First-principles data

With DFT-PBEsol, we obtain for nickeline (nickel arsenide) [P63/mmc] a density of states within about 0.2 eV of the Fermi energy of 0.555 states/eV per atom, an average electron speed at the Fermi level of 5.843 10⁵ m/s, a G_VRH of 53.54 GPa, a Hill-averaged Young's modulus of 144.0 GPa, a stiffness matrix element C11 of 214.6 GPa and a stiffness matrix element C12 of 133.5 GPa.

With DFT-PBE, we obtain for Ca1 Sb2 Zn2 [P-3m1] (1.5 GPa) a density of states within about 0.2 eV of the Fermi energy of 0.038 states/eV per atom.

Calculations on Ge2 Si2 Ta1 Ti1 [F222] (in the HfTiGe2Si2 lattice) with DFT-PBEsol yield a density of states within about 0.2 eV of the Fermi energy of 0.318 states/eV per atom, an unscreened plasma energy averaged over polarisation directions of 4.235 eV and a mean ρ0 × λ over crystal directions of 18.90 10⁻¹⁶ Ω m².

With DFT-PBEsol, we obtain for Hf1 N4 Nb1 Ti2 [P-6m2] (in the HfZr2NbN4 lattice) a density of states within about 0.2 eV of the Fermi energy of 0.470 states/eV per atom.